Computed values

Crystal	Space group	Case	Theory	Remark	Result
(100)-oriented CdZn4Se5 surface	I-4m2, No. 119	8.2 Å thin film	MACE-MPA-0 (machine-learned potential)	-	surface energy 0.30 J/m²
Li2In2Ta3NbN8	C222, No. 21	-	r²SCAN	doubtful: the average over energy may be far from the value at the Fermi level itself, and can even change the other way	density of states within about 0.4 eV of the Fermi level 0.246 states/eV per atom
TiTaW2Mo4	R-3m, No. 166	hafnium-for-titanium substitution (HfTi), 1 out of 4	r²SCAN	-	density of states within about 0.4 eV of the Fermi level 0.578 states/eV per atom
In5AlAs5P	Pmm2, No. 25	-	r²SCAN	-	hole mass (harmonic mean over directions) 0.312 m_e; energy of mixing from In5AlP6 and In5AlAs6 in the Pmm2 structure 3.054 meV/atom
CuInAlO4	R3m, No. 160	-	PBEsol	-	lattice constant a 3.304 Å; lattice constant c 24.72 Å
(100)-oriented Pt2GeSi surface	Pmn2_1, No. 31	5.5 Å thin film	PBEsol	-	surface energy 1.53 J/m²
Li3Al2	R-3m	-	PET-OMAD-S (machine-learned potential)	-	volume 15.9 Å³ per atom
(110)-oriented zinc-blende cadmium monoxide surface	-	9.0 Å thin film	PBEsol	doubtful	shortest distance between two atoms 2.066 Å
YSc3InN5	I4mm	(110) surface, 9.2 Å film	PBE	-	calculated smallest direct gap 0.727 eV
Cu2Sb (dicopper antimonide)	-	(100)-oriented film, t ≈ 8 Å, outermost Cu atoms replaced with Au	LDA	-	work function 4.75 eV
Mn4Co3NiAl4Si4	P-43m	-	r²SCAN	doubtful	density of states within about 0.4 eV of the Fermi level 0.448 states/eV per atom
chalcopyrite BeGeP2	-	lithium-for-beryllium substitution (LiBe), 1 out of 8	LDA	-	calculated widest gap near the Fermi level 0.724 eV; calculated gap between filled and empty levels 0.000 eV
(11-20)-oriented LuCuNI surface	P3m1, No. 156	3.7 Å thin film	PBEsol	-	ionization energy 4.30 eV
Sn4As3	R-3m	Sb substituting for As (site 1 of 2), 1 in 12	r²SCAN	-	density of states within about 0.4 eV of the Fermi level 0.308 states/eV per atom
Li12Cl9I2Br	C2/m, No. 12	-	LAK	doubtful: it includes the strain energy of another functional's geometry	formation energy -1.95 eV per atom
(11-20)-oriented MgTiB4 surface	P6/mmm, No. 191	9.0 Å thin film	PBEsol	-	density of states within about 0.2 eV of the Fermi level 0.327 states/eV per atom
(010)-oriented GaAlN2 surface	Cm, No. 8	7.9 Å thin film	PBE+D3(BJ)	doubtful: it includes the strain energy of another functional's geometry	surface energy 2.30 J/m²
LiAgBi2I8	C2/m, No. 12	-	LDA	-	hole mass (harmonic mean over directions) 1.109 m_e
KMg3ZnAsO3	Amm2, No. 38	-	SevenNet-0 (machine-learned potential)	-	volume 18.6 Å³ per atom
(100)-oriented monoclinic cobalt monogermanide surface	-	17.1 Å thin film	PBEsol	-	work function 4.57 eV
(11-20)-oriented MnZnS2 surface	P3m1, No. 156	5.8 Å thin film	PBEsol	not the ground state	ionization energy 4.99 eV
InGaSe2	P-3m1, No. 164	atomically thin sheet, 3 ML	PBE+D3(BJ)	doubtful	electron affinity 4.64 eV
TiSSe	P3m1	sheet, 2 layers	PBE+D3(BJ)	doubtful	work function 5.53 eV
Ti2NbMoN4	P3m1	neutral N vacancy (next to 6 Ti), 32-atom cell	rev-vdW-DF2	-	density of states within about 0.4 eV of the Fermi level 0.546 states/eV per atom